{"compound": "wurtzite aluminum nitride", "system": "Y_Al-Zr_Al, charge +1, atom: Y with 5 N at 2.15 to 3.04 Å, part of the defect", "method": "r²SCAN", "QTAIM atomic charge of Y in the ground state [e]": 1.95}
{"compound": "alpha-aluminum oxide", "space_group": "R3̄c, No. 167", "system": "Y_Al-Hᵢ, charge -1, atom: Y with 1 H at 1.83 Å and 6 O at 2.10 to 2.27 Å, part of the defect", "method": "r²SCAN", "QTAIM atomic charge of Y in the ground state [e]": 2.08}
{"compound": "α-tin monoxide", "space_group": "P4/nmm, No. 129", "system": "Y_Sn-Y_Sn, charge 0, atom: Y with 5 O at 2.17 to 2.28 Å, part of the defect", "method": "r²SCAN", "QTAIM atomic charge of Y in the ground state [e]": 2.17}
{"compound": "cobalt disilicide", "space_group": "Fm3̄m, No. 225", "system": "vacancy-mediated migration of Y, Co-site substitutional–vacancy pair, vacancy also on the Co site", "method": "r²SCAN", "remark": "in the lowest pair an atom of Si has filled the Co vacancy and left its own site empty", "Bader charge on Y in the most stable configuration [e]": 1.53, "μ(Y) in the lowest-energy state [μB]": 0, "defect relaxation volume in the ground state [Å3]": 17.6, "closest Y-Co contact in the lowest-energy structure [angstrom]": 2.65, "closest Y-Si contact in the lowest-energy structure [angstrom]": 2.65}